[DFT (PBEsol)] isolated W adatom on Ta(110) with 25% Cr in the top layer (remark: not checked against measurements; the added element's arrangement is assumed): lowest-barrier direction's hop activation energy = 1.913 eV, adatom–surface atom exchange barrier, E_ex = 0.638 eV
[r²SCAN+rVV10] α-cristobalite SiO2(101) with 4.9 single silanols per nm², reaction O-SiHMe(OEt)* + H2O → O-SiHMe(OH)* + EtOH (co-reactant's ligand exchange; following O-H* + SiHMe(OEt)2 → O-SiHMe(OEt)* + EtOH; the grafted Si is bonded to one O of the surface), 1.63 nm² cell: TS imaginary frequency (lower bound) = 379 1/cm
[RPBE//r²SCAN+rVV10] initially bare GaN(10-10), after adsorbing 4.1 H per nm², removal of one surface atom as NH3(g), 0.99 nm² cell (remark: not checked against measurements; an upper bound): ΔE_rem (minimum over sites found, any ligands supplied by the surface) = 2.59 eV
[r²SCAN + T-matrix and Boltzmann transport] InAs, In-site Ni (Ni_In), 1×10^20 uncharged defects per cm³, each with 3 unpaired electrons (remark: this method missed its lab check; leaves out scattering by the defect's spin or reorientation; the change in the bonds probably reaches beyond the atoms calculated; the host's gap nearly or wholly closes in this functional): mean phonon relaxation rate due to defect scattering at 0.5 THz = 0.11 ns⁻¹, mean phonon relaxation rate due to defect scattering at 1 THz = 2.8 ns⁻¹, mean phonon relaxation rate due to defect scattering at 1.5 THz = 26 ns⁻¹, mean phonon relaxation rate due to defect scattering at 2 THz = 64 ns⁻¹
[r²SCAN + Kubo-Greenwood on PBEsol geometries] CuAl2 (space group I4/mcm), randomly distributed S_Al substitutional defects, concentration 18% on the aluminum sublattice, 11.9 per 100 sites overall, frozen ions, orientationally averaged (remark: the lattice partly rebuilt itself on relaxing): ρ_0 = 112 μΩ·cm, specific residual resistivity of the defects ρ_0/c = 9.4 μΩ cm per % of sites
[ωB97M-V//r²SCAN+rVV10] H2/hydroxylated m-HfO2(001), bridging OH density 7.6 nm⁻², molecularly adsorbed at 0.95 per nm² (remark: not checked against measurements): adsorbate binding energy E_b (more negative = stronger binding) = -0.14 eV
[r²SCAN+rVV10//rev-vdW-DF2] atomic B on B-precovered Rh(211) (10.3 B/nm²), cell cross-section 1.07 nm^2 (remark: the same calculation in rev-vdW-DF2 missed its lab check on clean surfaces; the slab's lower magnetic state isn't used): formation energy relative to BH3(g) and H2(g) = -1.38 eV, ΔΔE_ads vs. clean surface (positive = weaker binding) = 0.98 eV
[optB88-vdW//rev-vdW-DF2] the reaction Si2H6* → SiH3SiH2* + H* on Si-terminated tetragonal WSi2(112) precovered with 14.5 Si per nm², 1.24 nm² cell (remark: the same calculation in rev-vdW-DF2 missed its lab check on clean surfaces' barriers; the surface itself rearranges; the layer rearranges into a lower form than its reference; an adsorbed state may be short-lived; the search may have missed a lower arrangement of the layer): activation energy from the adsorbed reactant = 0.37 eV
[optB88-vdW//rev-vdW-DF2] N2* → 2 N* on the (110) facet of CoAl, Al/Co-terminated and precovered with 5.5 Al(CH3) per nm², cell cross-section 0.91 nm^2 (remark: not checked against measurements): energy of reaction with all species adsorbed separately = 0.04 eV
[DFT (PBEsol)] Co (space group P63/mmc), (10-12) facet, miscut from (10-11), no reconstruction, short first interlayer spacing on the terrace, second-lowest-energy step-edge termination (PBEsol), minimum coordination number 7 at Co (remark: not checked against measurements): electron work function = 4.62 eV; vs experimental value: Co (phase not stated): work function 5 eV (clean surface in vacuum)
[PBEsol ΔSCF on r²SCAN+rVV10 geometries] bare θ-TaN(0001), ending in Ta, surface Ta atom (bonded to 3 N and H, and to C of the adsorbate; level with the adsorbate-free surface's top heavy atom; one of 2 alike) beside reacted SiMe3Cl (split into C2H6Si (on Ta), CH3 (on Ta) and Cl (on Ta)), 1.12 nm⁻² coverage (remark: its lab check passed, but had no case like this; the surface is metastable, as it has a lower form; its calibration, in a metal, may not carry over; other products may be lower): Ta 4f7/2 binding energy (referenced to the Fermi level, calibrated to one measured line) = 22.63 eV
[r²SCAN-D4/SMD//B3LYP-D4] cleavage of the Ga–N bond by HCl in water for the GaF2(H2O)-NHGa(OH)2(H2O) cluster model of GaN, 1 M pre-complexed etchant, +3 explicit H2O, new metal-ligand bond forms first (remark: this method missed its lab check; the change with temperature is unreliable; the metal has fewer neighbors than in many solids, so may react far more easily than its film; the metal may hold too few waters; ωB97M-V's barriers on metals are below measured ones; forms with a further bridge, which can be much lower, were left out): log10 of the per-bond transition state theory rate in s⁻¹ at 80 °C with 1 M preformed etchant complex = 4.3
[DD-r²SCAN] GaAs, Ga-site Pd (Pd_Ga), net magnetization 2 μB (q = -1), 1 μB (q = -2) (remark: the spin is unsure; such values missed their lab check): spectral width of the emission at T = 0 K (h⁺ capture, initial q = -2) = 0.11 eV
[ωB97M-V/SMD//B3LYP-D4] fourth intermediate in the aqueous cleavage of the Ge-O bond of GeF3-OSi(OH)3 (a cluster model of a silicate of Ge) by water, 3 further explicit waters, in pure water, associative path; at this point: adduct: Wiberg bond index of the Ge–O bond to the leaving group = 0.25, intrinsic atomic orbital (IAO) charge on the Ge center = 1.82 e, leaving-oxygen IAO charge = -0.83 e
[rev-vdW-DF2] AlH2Cl/Ni2Al3(10-11) (Al-terminated) (remark: this method missed its lab check on binding energies): ΔG_ads (harmonic approximation, 200 °C, 10 Pa) = -1.04 eV, ΔG_ads (harmonic approximation, 300 °C, 10 Pa) = -0.79 eV, ΔG_ads (harmonic approximation, 400 °C, 10 Pa) = -0.53 eV
[r2SCAN meta-GGA] amorphous In-Ga-Zn-O (In:Ga:Zn = 2:1:1), O atom (bonded to 2 In and 2 Zn; 3.10 Å from the defect) at an O vacancy holding one H (charge +1; as H on metal; the missing O was bonded to 1 In and 2 Ga; nearest metals Ga at 1.7 Å, Ga at 2.2 Å, In at 2.3 Å, In at 3.0 Å and Zn at 3.4 Å) (remark: such values missed their lab check; a learned potential made the glass): nuclear quadrupole coupling constant C_Q of ¹⁷O = 3.33 MHz, η_Q = 0.61
[LAK on r²SCAN geometries] non-crystalline In-Ga oxide of metal composition In:Ga = 1:2, O atom (bonded to 1 In and 3 Ga; 3.38 Å from the defect) at an O vacancy (charge 0; the missing O was bonded to 3 In and 1 Ga; nearest metals In at 1.7 Å, Ga at 2.1 Å, In at 2.3 Å, In at 2.4 Å and Ga at 3.0 Å) (remark: such values missed their lab check; a learned potential made the glass): nuclear quadrupole coupling constant C_Q of ¹⁷O = 1.81 MHz
[r²SCAN on HSE06 geometries] monoclinic ZrO2 (space group P21/c), Nb on Zr's site next to a vacancy of O, charge 0, spin 1/2, on the O site with 4 Zr at a mean 2.21 Å, about C1 symmetry, nucleus: Zr with 6 O at 2.07 to 2.22 Å, 3.39 Å from the atom with the most spin (remark: hardly checked against measurements for such a metal; the isotropic part is numerically unsure by about 3 MHz; the isotropic part lacks core polarization; in a test radical the isotropic part was over 25% off the all-electron value): isotropic hyperfine parameter a for zirconium-91 = 14.8 MHz
[TASK] O vacancy near the interface of m-HfO2(001) on a-SiO2, d = 0.8 Å from interface 2 into the monoclinic HfO2 layer, site with 2 Hf nearest neighbours (remark: one site in one model; a lower state of another sort isn't counted; the same calculation in HSE06 missed its lab check): height of the +2/+1 charge-state transition level above the valence band maximum of monoclinic HfO2 = 3.20 eV
[r²SCAN-D4/SMD//B3LYP-D4] aqueous oxidation of the Si-H bond of Si-H at a corner of a ten-atom cage cut from silicon and capped with H, as on a (111) face (a cluster model of silicon) by H2O2 with HCl, 3 additional explicit water molecules, 1 M preassociated etchant, single-step oxidation (remark: this method missed its lab check; the change with temperature is unreliable; B3LYP-D4 and ωB97M-V disagree, so the saddle may be misplaced): log10 of the per-bond transition state theory rate in s⁻¹ at 80 °C with 1 M preformed etchant complex = -0.5
[PBEsol on r²SCAN geometries] Ni3Si (space group Pm-3m), Ni-site Bi (Bi_Ni) (remark: not checked against measurements): solution energy of Bi relative to bulk Bi and bulk Ni = 4.03 eV
[DD-PBE0] N_O defect in a-In-Zn-O (In/Zn = 1/2), first coordination shell of the O site before defect formation: Zn 1.94 Å, In 2.17 Å, In 2.17 Å, Zn 2.32 Å (remark: a learned potential made the glass; not checked against measurements, and a related check on crystals missed; a single hole may be bound too weakly; one site in one model; includes a lasting rearrangement of the glass): (+/0) thermodynamic transition level below the conduction band edge = 1.30 eV, (0/-) thermodynamic transition level below the conduction band edge = 0.63 eV, (+/0) thermodynamic transition level above the valence band edge = 1.47 eV, (0/-) thermodynamic transition level above the valence band edge = 2.14 eV
[r²SCAN ΔSCF on r²SCAN+rVV10 geometries] bare β-Ga2O3(010), surface Ga atom (bonded to 5 O; 1.7 Å below the adsorbate-free surface's top heavy atom) beside reacted ZnEt2 (split into C2H5Zn (on Ga and O) and C2H5 (on Ga)), coverage 0.73 per nm² (remark: its lab check passed, but had no case like this; the surface is metastable, as it has a lower form; other products may be lower): binding energy offset of the gallium 2p3/2 photoemission peak from the substrate's own peak = 0.43 eV, Ga 2p3/2 BE shift from the substrate line (initial-state part only) = 0.51 eV, final-state component of the Ga 2p3/2 CLS (referenced to the substrate line) = -0.08 eV
[ωB97M-V/C-PCM//B3LYP-D4] the aqueous cleavage of the Ge-Si bond of GeH(OH)2-SiH3 (a cluster model of SiGe) by OH⁻ with N(CH3)4⁺, 3 further explicit waters, etchant at 1 mol/L, its parts already together, associative path (remark: this method missed its lab check): Gibbs free energy of the product complex relative to the separated reactants at 25 °C = -31.4 kJ/mol